DFT results

At the transition-state theory on r2SCAN+rVV10 level, the etch step (*Ge)2(*GeH)GeH + HF(g) + H2O(g) → (*Ge)2GeHF + *GeH2 + H2O(g) (HF breaking the Ge-Ge dimer bond, with H2O as the proton's relay) on Ge(100)(2×1) with two H atoms per dimer (one on each Ge) (1.28 nm² surface cell) (remark: this method missed its lab check on barriers) shows a log10 of the rate constant in s⁻¹ for reaction from the adsorbed state at 25 °C of -12.3 and a log10 of the rate constant in s⁻¹ for reaction from the adsorbed state at 600 °C of 4.0.
According to transition-state theory on HSE06-D3(BJ)//r2SCAN+rVV10, the reaction O-SiHCl2* + H2O2 → O-SiCl2(OH)* + H2O (oxidant's insertion; following O-H* + SiHCl3 → O-SiHCl2* + HCl; the grafted Si is bonded to one O of the surface) on α-cristobalite SiO₂(101) with a single-silanol density of 4.9 nm⁻² (1.63 nm² supercell) (remark: not checked against measurements; a lower path may exist) has a log10 of the rate constant (s⁻¹) for reaction from the adsorbed state at 300 °C of 1.1 and a log10 of the rate constant (s⁻¹) for reaction from the adsorbed state at 400 °C of 2.7.